Computed values

## trigonal Al₂GaPAs₂ (space group #156), +1.5% uniaxial strain along [0001]
PBEsol+D3 results
me*: 0.33 m_e

## h-boron nitride (space group #194), at 1.5 GPa
r²SCAN results
me*: 0.49 m_e

## monoclinic Sn₃GeSi₂N₈ (space group #5), +1.6% uniaxial strain along [010], other dimensions held
PBE results
me*: 0.18 m_e

## rhombohedral AgSbSn₂O₆ (space group #146)
TPSS results
me*: 0.40 m_e

## trigonal HfSi₃O₈ (space group #143)
RPBE results
me*: 0.91 m_e

## rhombohedral ZrAl₂BaO₆ (space group #155)
rev-vdW-DF2 results
me*: 0.88 m_e

## cubic Mg₄NaRb₃F₁₂ (space group #229)
PBE results
me*: 0.50 m_e

## ScBN2 (space group R3m)
LDA results
me*: 1.27 m_e

## trigonal Zn₅MgO₆ (space group #164), -1% uniaxial strain along [11-20]
PBE results
me*: 0.20 m_e

## tetragonal Hf₂SrBaO₆ (space group #123), +0.5% uniaxial strain along [001]
SCAN results
me*: 0.48 m_e

## Na3RbF4 (space group Pm-3m)
PBE results
me*: 0.55 m_e

## monoclinic Ge₁₁Si (space group #8)
r²SCAN results
remark: doubtful
me*: 0.10 m_e

## monoclinic Rb₁₂IClBr₁₀ (space group #12)
PBEsol results
me*: 0.31 m_e

## γ-copper(I) bromide (space group #216)
GFN1-xTB (tight binding) results
me*: 0.32 m_e
measured: electron mass 0.28 m_e (from exciton shifts and reduced mass 0.23, exciton band shift ratio)

## rhombohedral Al₆GaN₇ (space group #160), +3% biaxial strain in the (0001) plane, other dimensions held
r2SCAN+D3(BJ) results
me*: 0.27 m_e

## C40 chromium disilicide, +2.4% uniaxial strain along [0001], other dimensions held
optB88-vdW results
me*: 0.87 m_e
measured: unstrained CrSi2 (C40, P6222): electron mass 20.2 m_e (density-of-states)